Calculated properties

At the r2SCAN level, BiSc3S6 (space group P21/m) shows a mean Bader effective charge Q_B of Bi of 1.45 e, a mean Bader effective charge Q_B of Sc of 1.89 e and a mean Bader effective charge Q_B of S of -1.18 e. According to r2SCAN, ZrTa3Ni2 (space group Fmm2) has a mean Bader effective charge Q_B of Zr of 1.26 e, a mean Bader effective charge Q_B of Ta of 0.42 e and a mean Bader effective charge Q_B of Ni of -1.27 e.